DFT results

r2SCAN+rVV10 predicts that sphalerite-type Al0.67Sc0.33N with 2.08% Ca occupancy of the cation sites and 2.08% O occupancy of the anion sites (no applied stress, one SQS realization with cell contents Al31Sc16CaN47O) has an effective coordination number (ECN) of N of 3.8, a mean bond length around N of 1.953 Å, an effective coordination number (ECN) of O of 3.4 and a mean bond length around O of 1.985 Å.

scalar-relativistic Hartree-Fock predicts that a pair of neutral N and Rh atoms in vacuum (lowest-energy electronic solution found, vs. two non-interacting atoms) (remark: not checked against measurements) has a pair potential V(r) at r = 0.15 Å of 10331.0 eV, a pair potential V(r) at r = 0.2 Å of 6075.0 eV, a pair potential V(r) at r = 0.25 Å of 3810.3 eV, a pair potential V(r) at r = 0.3 Å of 2487.0 eV, a pair potential V(r) at r = 0.35 Å of 1689.3 eV and a pair potential V(r) at r = 0.4 Å of 1191.9 eV.

HISS predicts that H interstitial in amorphous In-Ga-O (In:Ga = 1:2) (realization no. 4 of the 180-atom cell) (remark: a learned potential made the glass; not checked against measurements) has a position of the (+1/-1) defect level below the bottom of the conduction band (energetically most favourable site for each charge, hydride centres only at -1) of -0.41 eV and a trap depth below EC of the (+1/-1) level, with the energetically preferred site taken for each charge of -0.31 eV.

transition-state theory on rev-vdW-DF2//r2SCAN+rVV10 predicts that the reaction [C5H9O2]* + HfCl4 → Cl* + [C5H9O2]HfCl3 at a full inhibitor layer of pivalic acid (bound by tBuCOOH + OH* → C5H9O2* + H2O; 2.8 per nm²), less one molecule per cell, on a-SiO2 slab with 4.1 surface OH per nm² (10 Pa gas pressure, 1.45 nm² cell) (remark: not checked against measurements; one patch of a glass that a learned potential made; the slab has a lower form; with estimated vibrations) has a log10 k_fwd (k_fwd in s⁻¹, adsorbed reactant) at 250 °C of -1.5.

r2SCAN+rVV10 gives a short-circuited TiN(111)/Hf0.5Zr0.5O2(001)/TiN(111) capacitor with a polar Pca2_1 film and Ti-terminated electrodes (6 cation planes thick, ordered alloy, rock-salt TiN strained to fit the film, abrupt single-domain model, polarization counted from cubic fluorite, at the interface that the polarization points away from) (remark: not checked against measurements; the film became distorted at an interface) a number of contacts per unit area between film Hf and electrode Ti atoms of 12.6 per nm², a length of the shortest contact between hafnium in the film and titanium in the electrode of 2.90 Å and an average Hf(film)–Ti(electrode) bond length of 3.39 Å.

optB88-vdW//r2SCAN+rVV10 gives the reaction Hf(MeCp)2Me2 → Hf(MeCp)2Me* + Me* (Hf(MeCp)2Me2 = dimethylbis(methylcyclopentadienyl)hafnium) on a-HfO2 slab with 6.7 surface OH per nm² (surface cell area 1.19 nm²) (remark: not checked against measurements; one patch of a glass that a learned potential made; other bonds change too) a reaction energy to the adsorbed products relative to the separated reactants (annealed surface) of -1.13 eV.

PBEsol (partly with r2SCAN force constants) + T-matrix and Boltzmann transport gives a La_Si center in 3C-silicon carbide (neutral charge state with 1 unpaired electron) (remark: the same calculation in r2SCAN missed its lab check; leaves out scattering by the defect's spin or reorientation; may not be converged in the phonon mesh; from a small supercell, whose images affect the defect strongly; sensitive to a small gap between the defect's levels) a lattice thermal conductivity at 300 K for a defect concentration of 1 × 10¹⁷ cm⁻³ of 467 W m-1 K-1, a κph (T = 300 K, n_def = 1 × 10¹⁸ cm⁻³) of 421 W m-1 K-1, a lattice thermal conductivity (LTC) with 1 × 10^19 defects/cm^3 at T = 300 K of 303 W m-1 K-1 and a lattice thermal conductivity at 300 K for a defect concentration of 1 × 10²⁰ cm⁻³ of 119 W m-1 K-1.

LDA predicts that TiO2 (anatase, 16 f.u.) with La on 1 of the Ti sites and F on 1 of the O sites (lowest arrangement found, stress-free, space group Pm, the ideal anatase cell's axes a ≤ b, single domain at 0 K and fixed strain) (remark: the same calculation in r2SCAN+rVV10 missed its lab check; the cell is polar, so this may be a frozen ferroelectric's response) has an effective dielectric constant along the a axis over a ±1 MV/cm field range of 47.0, a P(1 MV/cm) − P(0) along a in the stiffer sense of 4.04 μC/cm2, a volumetric energy density on charging to 1 MV cm⁻¹ in the dielectrically stiffer sense along a of 2.01 J/cm³, an induced polarization along the a axis at 1 MV/cm for the softer field polarity of 4.10 μC/cm2 and a stored energy density ∫E dP from 0 to 1 MV/cm along a, in the softer sense of 2.05 J/cm³.

r2SCAN predicts that an O atom (neighbours Zn at 1.94 Å (which has 4 O), Zn at 1.97 Å (4 O), Zn at 1.99 Å (4 O), In at 2.25 Å (6 O)) in amorphous In-Ga-Zn oxide (In:Ga:Zn = 1:1:2) (defect-free, quenched sample 3) (remark: not checked against measurements; a learned potential made the glass) has an O 1s binding energy shift without final-state effects, relative to the O average in the defect-free film of 0.08 eV.

harmonic transition-state theory on optB88-vdW//rev-vdW-DF2 gives the reaction NbH3(Cp)* → NbH2(Cp)* + H* on Si-terminated NbSi2(10-12) (remark: the same calculation in rev-vdW-DF2 missed its lab check on barriers; the surface itself rearranges) a log10 of the forward rate constant in s⁻¹ at 200 °C of 10.4, a log10 of the forward rate constant in s⁻¹ at 300 °C of 10.9, a log10 of the forward rate constant in s⁻¹ at 400 °C of 11.3 and a log10 kb (s⁻¹ per site, unit coverages) at 300 °C of 5.6.

r2SCAN + one-dimensional multiphonon theory with HSE06 coupling predicts that vanadium (V, which isn't a vacancy) on Ga's site in InGaZnO4 in P2/m (with its cations ordered, net spin 1 μB at charge +1 and 2 μB at charge 0) (remark: the carrier changes its orbital on the way; one charge would lose its carrier to a band; from an extrapolated curve; other routes probably dominate; depends on where the coupling is taken; such values missed their lab check badly, and real capture can be far faster) has an electron capture cross-section σn at 300 K via direct multiphonon emission, defect charge q = +1 before capture of 4.4e-20 cm².

RPBE on rev-vdW-DF2 geometries gives one hafnium atom on free-standing monolayer 1H-TaS2 with one tantalum vacancy (remark: not checked against measurements; leaving the opening costs more) a permeation barrier across the sheet, referenced to the lowest-energy site of 3.74 eV.